Computed values

* TiF₄ adsorbed on the bare (0001) facet of Ru, coverage 0.99 per nm², intact: r2SCAN+rVV10 shortest Ti-Ru bond length between adsorbate and surface 2.47 Å, shortest F-Ru bond length between adsorbate and surface 2.13 Å, largest change in d(Ti–F) from the free to the adsorbed molecule 0.187 Å
* TiCl4 adsorbed on bare RuAl(110), coverage 1.00 per nm², intact: vdW-DF2 (remark: partly dissociated, with a bond stretched by over 18%; at best metastable, as a reacted form is lower in r2SCAN+rVV10) shortest Ti-Ru bond length between adsorbate and surface 2.22 Å